Computed values

- gaseous Zn(OSiMe3)⁺, singlet, rearranged, cation of: (trimethylsiloxo)zinc: ωB97X-D3(BJ) vibrational zero-point energy 3.110 eV
- gaseous Mo(CO)5(OH2)⁻, doublet, in loosely held pieces, anion of: aquapentacarbonylmolybdenum: ωB97X-D3(BJ) vibrational zero-point energy 1.716 eV
- gaseous AlMe2(iPr)⁺, doublet, cation of: isopropyldimethylaluminium: ωB97X-D3(BJ) vibrational zero-point energy 4.437 eV
- gaseous AlMe2(NEtMe)⁻, doublet, anion of: (ethylmethylamido)dimethylaluminium: ωB97X-D3(BJ) (remark: the ion is at best metastable) vibrational zero-point energy 4.904 eV
- gaseous CF2BrCF2Br⁺, doublet, cation of: 1,2-dibromotetrafluoroethane: ωB97X-D3(BJ) vibrational zero-point energy 0.676 eV, harmonic frequency of the softest vibrational mode 62 cm^-1, highest normal-mode frequency (harmonic) 1352 cm^-1
- gaseous Ga(C5Me5)Me⁺, singlet, cation of: methyl(pentamethylcyclopentadienyl)gallium: ωB97X-D3(BJ) vibrational zero-point energy 7.102 eV
- gaseous SiF2ClBr, name: bromochlorodifluorosilane: ωB97X-D3(BJ) vibrational zero-point energy 0.258 eV, harmonic frequency of the softest vibrational mode 146 cm^-1, highest normal-mode frequency (harmonic) 988 cm^-1
- gaseous SiF4(thf)⁻, doublet, in loosely held pieces, anion of: tetrafluoro(tetrahydrofuran)silicon: ωB97X-D3(BJ) (remark: the ion is at best metastable) vibrational zero-point energy 3.514 eV
- gaseous MoCl3(PMe3)2⁺, triplet, cation of: trichlorobis(trimethylphosphine)molybdenum: ωB97X-D3(BJ) vibrational zero-point energy 6.417 eV
- gaseous BaO, name: barium monoxide: ωB97X-D3(BJ) vibrational zero-point energy 0.044 eV, vibrational frequency (harmonic) 715 cm^-1
- gaseous SnMe3(SiMe3)⁺, doublet, cation of: trimethyl(trimethylsilyl)tin: ωB97X-D3(BJ) vibrational zero-point energy 5.995 eV
- gaseous HfCp2(OH), name: bis(cyclopentadienyl)(hydroxo)hafnium: ωB97X-D3(BJ) vibrational zero-point energy 4.958 eV
- gaseous AlMe3(NHMe2)⁺, doublet, cation of: (dimethylamine)trimethylaluminium: ωB97X-D3(BJ) vibrational zero-point energy 5.496 eV
- gaseous Al(CH2Ph)Cl2, name: (benzyl)dichloroaluminium: ωB97X-D3(BJ) vibrational zero-point energy 3.341 eV
- gaseous NI3⁺, doublet, cation of: nitrogen triiodide: ωB97X-D3(BJ) vibrational zero-point energy 0.126 eV
- gaseous Ni(CO)2(PH3)⁺, doublet, cation of: dicarbonyl(phosphine)nickel: ωB97X-D3(BJ) vibrational zero-point energy 1.164 eV
- gaseous MnO⁻, quintet, anion of: manganese monoxide: ωB97X-D3(BJ) vibrational zero-point energy 0.050 eV, vibrational frequency (harmonic) 800 cm^-1
- gaseous TaOI2⁻, triplet, anion of: diiodooxotantalum: ωB97X-D3(BJ) (remark: a ground state's spin is unsure) vibrational zero-point energy 0.099 eV
- gaseous BF3(SMe2)⁻, doublet, in loosely held pieces, anion of: (dimethyl sulfide)trifluoroboron: ωB97X-D3(BJ) vibrational zero-point energy 2.227 eV
- gaseous TiCp(OMe), name: (cyclopentadienyl)(methoxo)titanium: ωB97X-D3(BJ) vibrational zero-point energy 3.418 eV
- gaseous C2H5⁺, singlet, cation of: ethyl radical: ωB97X-D3(BJ) vibrational zero-point energy 1.660 eV, harmonic frequency of the softest vibrational mode 618 cm^-1, highest normal-mode frequency (harmonic) 3267 cm^-1
- gaseous SbCl2(OMe)⁻, doublet, anion of: dichloro(methoxo)antimony: ωB97X-D3(BJ) vibrational zero-point energy 1.172 eV, harmonic frequency of the softest vibrational mode 33 cm^-1, highest normal-mode frequency (harmonic) 3071 cm^-1
- gaseous ClO3⁻, singlet, anion of: chlorine trioxide: ωB97X-D3(BJ) vibrational zero-point energy 0.293 eV
- gaseous CuCl(NH3)⁺, doublet, cation of: amminechlorocopper: ωB97X-D3(BJ) vibrational zero-point energy 1.094 eV, harmonic frequency of the softest vibrational mode 31 cm^-1, highest normal-mode frequency (harmonic) 3555 cm^-1
- gaseous SiMe(OH)2⁺, singlet, cation of: dihydroxo(methyl)silicon: ωB97X-D3(BJ) vibrational zero-point energy 1.792 eV
- gaseous ZnMe2(PH3)⁺, doublet, cation of: dimethyl(phosphine)zinc: ωB97X-D3(BJ) vibrational zero-point energy 2.623 eV
- gaseous Mo(C4H6)(CO)4⁻, doublet, rearranged, anion of: (butadiene)tetracarbonylmolybdenum: ωB97X-D3(BJ) vibrational zero-point energy 3.231 eV
- gaseous Si(CH2tBu)Cl3, name: trichloro(neopentyl)silane: ωB97X-D3(BJ) vibrational zero-point energy 4.278 eV
- gaseous MoH(CO)5, name: pentacarbonylhydridomolybdenum: ωB97X-D3(BJ) vibrational zero-point energy 1.279 eV
- gaseous As(OMe)⁻, doublet, anion of: methoxoarsenic: ωB97X-D3(BJ) vibrational zero-point energy 1.108 eV, harmonic frequency of the softest vibrational mode 124 cm^-1, highest normal-mode frequency (harmonic) 3010 cm^-1
- gaseous BH2Br, name: bromoborane: ωB97X-D3(BJ) vibrational zero-point energy 0.565 eV
- gaseous LuOF, name: fluorooxolutetium: ωB97X-D3(BJ) vibrational zero-point energy 0.098 eV